DFT results

zinc-blende BeS [F-43m], Ge substituting for S, 1 in 27
functional: r2SCAN+rVV10
net spin magnetic moment per cell: 2 μ_B
highest spin moment of any atom: 0.460 μ_B

BrI₂Li₃ [Imm2, no. 44], Te substitutional on I, 1 of 18 replaced
functional: LDA
net spin magnetic moment per cell: 1 μ_B
highest spin moment of any atom: 0.320 μ_B

Cd₂HgS₂Se [Imm2, no. 44], As substitutional on Se, 1 of 5 replaced
functional: PBEsol
remark: doubtful: the moment doesn't fit the electron count, so bands are partly filled on this k-mesh
net spin magnetic moment per cell: 0.832 μ_B
highest spin moment of any atom: 0.154 μ_B

GeS₂ (germanium disulphide) [I4̄2d, no. 122], Na substitutional on Ge, 1 of 10 replaced
functional: PBEsol
net spin magnetic moment per cell: 1 μ_B
highest spin moment of any atom: 0.260 μ_B

La₂SiO₅ (lanthanum monosilicate) [P2₁/c, no. 14], Bi substitutional on Si, 1 of 4 replaced
functional: r2SCAN+D3(BJ)-ATM
net spin magnetic moment per cell: 1 μ_B
highest spin moment of any atom: 0.399 μ_B

CoNiO₆Y₂ [R3̄, no. 148], Zn substitutional on Ni, 1 of 4 replaced
functional: AK13
remark: doubtful: the moment doesn't fit the electron count, so bands are partly filled on this k-mesh
net spin magnetic moment per cell: 9.88 μ_B
highest spin moment of any atom: 1.516 μ_B

MoN₁₆Pt₇ [P1̄, no. 2], long dopant–dopant distance
functional: BEEF-vdW
remark: doubtful: the moment doesn't fit the electron count, so bands are partly filled on this k-mesh
net spin magnetic moment per cell: 4.583 μ_B
highest spin moment of any atom: 1.983 μ_B

Cs₄CuRbSb₂ [R3̄m, no. 166], neutral Cu-on-Sb antisite defect, simulation box of 32 atoms
functional: LDA
net spin magnetic moment per cell: 0.000 μ_B
highest spin moment of any atom: 0.000 μ_B

FeO₈SbSr₄ [Cmmm, no. 65], As substitutional on O (next to 1 Fe), 1 of 16 replaced
functional: SCAN+rVV10
remark: not the ground state
net spin magnetic moment per cell: 9 μ_B
highest spin moment of any atom: 4.072 μ_B

C₅GeSi₆ [C222, no. 21], neutral Si monovacancy (4-fold site), simulation box of 48 atoms
functional: r2SCAN+D3(BJ)
remark: doubtful: the cell isn't fully relaxed
net spin magnetic moment per cell: 2 μ_B
highest spin moment of any atom: 0.384 μ_B

weberite (AlF₇MgNa₂), neutral Na monovacancy (4-fold site), simulation box of 44 atoms
functional: PBEsol
net spin magnetic moment per cell: 1 μ_B
highest spin moment of any atom: 0.087 μ_B

tetragonal double perovskite AgAuCl₆Cs₂, Te substitutional on Cl (next to 1 Ag), 1 of 24 replaced
functional: r2SCAN+D3(BJ)
net spin magnetic moment per cell: 1 μ_B
highest spin moment of any atom: 0.592 μ_B

SrI₂ (strontium diiodide) [Pbca, no. 61], Te substitutional on I (3-fold site), 1 of 16 replaced
functional: r2SCAN
net spin magnetic moment per cell: 1 μ_B

NaRhSe₂ [R3m, no. 160], Cl substitutional on Se (site 1 of 2), dopant: Cl, 25%
functional: MGGAC
net spin magnetic moment per cell: 1 μ_B
highest spin moment of any atom: 0.888 μ_B

scheelite-type BaMoO4 [I41/a], Pb substituting for Mo, 1 in 4
functional: TM
net spin magnetic moment per cell: 2 μ_B
highest spin moment of any atom: 0.697 μ_B

wolframite-type gallium orthotantalate, Ca substitutional on Ga, 1 of 4 replaced
functional: r2SCAN
net spin magnetic moment per cell: 1 μ_B
highest spin moment of any atom: 0.172 μ_B